First-principles data

[PBEsol] CdZn2SeTe2 (P2), -1.2% uniaxial strain along [010]: E(ε) − E(0) = 0.680 meV/atom, uniaxial stress (+ tensile, − compressive) = -0.718 GPa
[LDA] Ag1 Cl3 Mg1 (P-31m, #162), under biaxial strain of +1.2% in the (11-20) plane: E(ε) − E(0) = 1.105 meV/atom, avg. in-plane stress (+ = tension) = 0.713 GPa